Simulation summary

At the DFT-HSE06 level, Ti<sub>3</sub>WP<sub>2</sub>O<sub>12</sub> in No. 167 shows a volume of 15.1 Å³/atom.
According to DFT-r2SCAN, BaO6 in P41212 has a largest atomic moment of 0.31 μB, a magnetisation of 0.00 T and a lead of parallel spins over the best other order of -1 meV per magnetic atom.
At the RPBE level, the Sc<sub>2</sub>Nb<sub>5</sub>Ga<sub>3</sub>Al<sub>20</sub> (010) surface in No. 65 (slab: large) shows an adsorption energy of H by RPBE of 0.11 eV, an adsorption energy of N by RPBE of -1.01 eV and an adsorption energy of H less that of N by RPBE of 1.12 eV.
According to DFT-r2SCAN, CaCdO2 in R-3m has a bulk modulus of 131 GPa.
At the r2SCANh level, AgPH<sub>2</sub>S in No. 84 shows a formation energy of -0.10 eV/atom.
At the DFT-HSE06 level, Li<sub>2</sub>La<sub>8</sub>Si<sub>6</sub>O<sub>24</sub>(O<sub>2</sub>) in No. 147 shows a calculated band gap of 4.89 eV.
At the r2SCAN+rVV10 level, AcCuTeS in No. 14 shows a bulk modulus of 65 GPa.
According to DFT-r2SCAN, Lu<sub>5</sub>Co<sub>6</sub>Ni<sub>5</sub> in No. 44 has a formation energy of -0.28 eV/atom.
According to DFT-HSE06, Ba<sub>2</sub>ZrSe<sub>2</sub>S<sub>2</sub> in No. 139 has a calculated least direct gap of 1.09 eV and a calculated band gap with spin-orbit coupling of 0.98 eV.
According to DFT-PBEsol, TaMo<sub>2</sub>C<sub>3</sub> in No. 194 has a formation energy of -0.24 eV/atom.
At the DD-RSH-CAM with spin-orbit coupling level, Li<sub>4</sub>Cd<sub>2</sub>P<sub>2</sub>Se in No. 164 shows a calculated excess of the least direct gap over the band gap by DD-RSH-CAM of 0.00 eV.
According to r2SCAN+rVV10, Zr2Se3 in C2/m has a formation energy of -1.59 eV/atom.
At the DFT-r2SCAN level, Ru<sub>2</sub>HfSi in No. 225 shows a magnetic moment of 0.00 μB/atom.
At the DFT-HSE06 level, gallium niobate in No. 13 shows a formation energy of -2.41 eV/atom.
At the DFT-r2SCAN level, Hf<sub>2</sub>O(AsO<sub>4</sub>)<sub>2</sub> in No. 12 shows a magnetic moment of 0.00 μB/atom.
When WO3 (phase not stated) is measured, the band gap is 2.8 eV (orthorhombic). According to DFT-HSE06, tungsten trioxide in No. 164 has a calculated band gap of 3.48 eV.